Within HSE06, Cs4TlCl5 (I4) (-2.4% uniaxial strain along [100]) is found to have a calculated band-gap energy of 5.2 eV. Pt₄Pd (R3̄m, #166) was studied in r²SCAN, where its mass per unit volume equals 19.38 g cm⁻³, its avg. NN distance r_NN equals 2.771 angstrom, its lattice parameter a equals 2.772 angstrom, its c lattice constant equals 34.25 angstrom and its average distance from the Pd site to its 12 nearest neighbors equals 2.771 angstrom. V₃Hg (Pm3̄n, #223) was studied in LDA, where its D(E) averaged from about 0.2 eV below to about 0.2 eV above E_F equals 1.769 states/eV per atom, its degree of spin polarisation around E_F equals -7.74 % and its maximum site-projected spin moment equals 0.244 Bohr magnetons. W₂Ti₂GeSi₇ (P4mm, #99) was studied in PET-MAD-S 1.6 (machine-learned potential), where its formation enthalpy equals -0.3 eV per atom. Within PBEsol, MgZr3N (Pmmm) (-3.6% uniaxial strain along [100], other dimensions held) is found to have a D(E) averaged from about 0.2 eV below to about 0.2 eV above E_F of 0.662 states/eV per atom, a strain energy of 16.26 meV/atom and a uniaxial stress σ (positive in tension) of -7.620 GPa. Within r2SCAN+D3(BJ), GaBNAs (P-6m2) (+1% biaxial strain in the (0001) plane) is found to have a lattice parameter a of 3.308 angstrom, a c lattice constant of 6.906 angstrom, a mass per unit volume of 4.299 g cm⁻³, an avg. NN distance r_NN of 1.910 angstrom, a shortest bond length from B to its first coordination sphere of 1.910 angstrom and a distance from boron to the furthest atom in its first coordination sphere of 1.910 angstrom. Within PBEsol+SOC, TaMoW2 (Fm-3m) (remark: doubtful) is found to have a D(E) averaged from about 0.2 eV below to about 0.2 eV above E_F of 0.388 states/eV per atom. Within HSE06+D3(BJ), HfZrSnS6 (P312) is found to have an average electron effective mass of 0.46 m0.